[PET-OMat-S (machine-learned potential)] In5NP2Sb2 (R3m): heat of formation = 0.1 eV per atom
[DFT (PBEsol)] PtNi5(110) surface (P4/mmm), 5.5 Å slab: surface energy γ = 2.5 J/m^2
[DFT (PBEsol)] FeNi2 (I41/amd): density of electronic states g(E) within roughly 0.4 eV on either side of the Fermi level = 0.908 states/eV per atom, spin polarization ratio near the Fermi energy = -51.87 %, isotropic shear modulus μ (Hill approximation) = 105.2 GPa, Young's modulus (Voigt–Reuss–Hill average) = 272.3 GPa, elastic constant C11 = 309.7 GPa, elastic constant C12 = 180.7 GPa
[SCAN+rVV10] In7P4As2Sb (Cm): computed energy separation between the highest filled and lowest empty states = 0.000 eV
[DFT (PBEsol)] SrAl2Po4 (I422): volume = 34 Å3/atom
[DFT (PBEsol)] V5Cr (P63/mmc), neutral vanadium vacancy (Vac_V) (16-fold site), vanadium-rich, 36 atoms/cell: ΔE_f = 5.2 eV
[TASK] wadsleyite (magnesium orthosilicate) (Imma), Se dopant on a Si site (Se_Si), site fraction 1/4: computed largest E_g near the Fermi energy = 4.729 eV, computed energy separation between the highest filled and lowest empty states = 4.729 eV [lab value: undoped Mg2SiO4 (forsterite, Pnma): band gap 8.8 eV (298 K, approximate value)]
[DFT (PBEsol)] BaLa2Co(11-20) surface (R3m), 6.1 Å slab: surface energy γ = 0.7 J/m^2